Calculated properties

formula  symmetry  system  functional  remark  result
otherwise hydrogen-covered germanium (110) face  -  band of the rock of CH3 bonded to Si (mixed with the wag of SiH2 bonded to C and Ge; 2 modes per cell) at the reacting site after the step SiH3CH3(g) → SiH2CH3* + H* (at two bonded surface atoms (bare Ge and bare Ge)), 1.4 nm² cell  rev-vdW-DF2  not checked against measurements; the product may have lower forms  infrared intensity (per cell, field normal to the surface) 94 km/mol
Si(NH2)2F-NHSiH3 + H2SO4 reaction in water (Si–N bond breaking, silicon nitride cluster model)  -  3 further explicit waters, etchant at 1 mol/L, its parts already together, associative path  ωB97M-V/SMD//B3LYP-D4  this method missed its lab check  electronic energy of the sixth intermediate relative to the separated reactants (adduct) -213.5 kJ/mol; electronic energy of the seventh transition state relative to the separated reactants (Si-N breaks) -162.2 kJ/mol; electronic energy of the product complex relative to the separated reactants -182.4 kJ/mol
clean Ru(0001)  -  C atom (in C4H12N2Si; bonded to 3 H and N; one of 4 alike) of reacted SiH2(NMe2)2 (split into C4H13N2Si (on Ru) and H (on Ru)), coverage 0.99 per nm²  RPBE ΔSCF on r2SCAN+rVV10 geometries  not checked against measurements; other products may be lower; the hole is probably overscreened in this small cell; a charge-transfer final state, so the main line may lie higher  core-level C 1s binding-energy shift (relative to C bonded to 3 H and N in gaseous SiH2(NMe2)2, after adding the adsorbate-free surface's work function) -0.60 eV
gaseous ZrF4(PH3)  -  name: tetrafluoro(phosphine)zirconium  binary-encounter-Bethe (BEB) theory on Hartree-Fock orbitals with an ωB97M-V threshold  not checked against measurements; Hartree-Fock's electronic state may differ from DFT's  electron-impact ionization rate coefficient (Maxwellian electrons, kT = 2 eV) 6.2e-17 m³/s; electron-impact ionization rate coefficient (Maxwellian electrons, kT = 3 eV) 7.5e-16 m³/s; electron-impact ionization rate coefficient (Maxwellian electrons, kT = 5 eV) 7.2e-15 m³/s; electron-impact ionization rate coefficient (Maxwellian electrons, kT = 10 eV) 5.1e-14 m³/s
clean β-Ga2O3(010)  -  reaction Ga* + TaF5(g) → [1 Ta in Ga's place, with 2 F adsorbed]* + GaF3(g) at a top Ga atom (originally bonded to 3 O), 1.37 nm² cell  rev-vdW-DF2//r2SCAN+rVV10  not checked against measurements; the surface is metastable, as it has a lower form  reaction energy of the conversion -1.43 eV
α-TeO2  P41212  substitutional hydrogen impurity at the oxygen site  r2SCAN with HSE06 band edges  the host's gap may be too narrow; the carriers probably lie mostly on the host's atoms; this method missed its lab check  transition level above valence band (+1/-1) 2.92 eV; transition level below conduction band (+1/-1) 1.25 eV
H2O adsorbed on Si-terminated HfSi(210) (axes b < c < a)  -  -  rev-vdW-DF2  -  zero-point energy change on adsorption 0.08 eV; net Bader charge on the adsorbate -0.01 e; work function change on adsorption (one adsorbate per 1.07 nm²) -0.59 eV; highest harmonic wavenumber of the adsorbate 3651 cm-1
Zr2Cd  I4/mmm  r2SCAN structure  r2SCAN  -  ballistic conductance per area (across the (001) plane) 0.440 ×10¹⁵ S/m²; ballistic conductance per area (across the (100) plane) 0.602 ×10¹⁵ S/m²; ballistic conductance per area (across the (110) plane) 0.627 ×10¹⁵ S/m²; ballistic conductance per area (across the (101) plane) 0.601 ×10¹⁵ S/m²; ballistic conductance per area (across the (111) plane) 0.627 ×10¹⁵ S/m²